Computed values

| Compound | Symmetry | Method | Result | observed |
|---|---|---|---|---|
| Mn3O4 | Pbam, no. 55 | r2SCAN | calculated minimum direct band gap 0.20 eV | - |
| Cs2Hg3Se4 | Ibam | HSE06 | calculated minimum direct band gap 2.27 eV | band gap 2.6 eV |
| K3Cr4F12 | P1, no. 1 | r2SCAN+U | calculated minimum direct band gap 0.36 eV | - |
| Ba2MnIrO6 | P-3m1, no. 164 | r2SCAN+U | calculated minimum direct band gap 0.37 eV | - |
| Rb2NbCl6 | I4/mmm, no. 139 | HSE06 | calculated minimum direct band gap 1.68 eV | - |
| KLa3GeS3 | R3m, no. 160 | HSE06 | calculated minimum direct band gap 0.30 eV | - |
| NH4PCl4 | P-1 | r2SCAN+D4 | calculated minimum direct band gap 4.16 eV | - |
| LiBaLaWO6 | C2/c, no. 15 | HSE06 | calculated minimum direct band gap 4.52 eV; calculated SOC-corrected band gap 4.49 eV; theoretical density 7.21 g/cm3; E_compound − E_competing phases 28 meV per atom | - |